With DFT-PBEsol, we obtain for Hf1 S1 Te1 in F-43m a computed band gap of 0.00 eV.
With DFT-HSE06, we obtain for C4 Nb6 Ta1 W1 in P3m1 (P = 4 GPa) a computed band gap of 0.00 eV.
Calculations on Ni1 Se4 Y5 in I4/m (+0.8% (001) biaxial strain) with HISS yield a computed band gap of 0.00 eV.
Calculations on C18H16O4S2 in P21/c (P = 4 GPa) with DFT (LDA) yield a computed band gap of 2.47 eV.
With PBEsol+DMFT, we obtain for Co5 Ir1 in P4/mmm (-1% (001) biaxial strain) a computed band gap of 0.00 eV.
With DFT-HSE06, we obtain for C4 Fe3 Mn1 in Pmm2 (using the MnFe3B4 cell parameters) a computed band gap of 0.00 eV.
Calculations on Pt1 V4 in Fmmm (P = 12 GPa) with HISS yield a computed band gap of 0.00 eV.
Calculations on Bi2 Lu3 P1 in P-3m1 (using the Y3PBi2 cell parameters) with MS0 yield a computed band gap of 0.00 eV.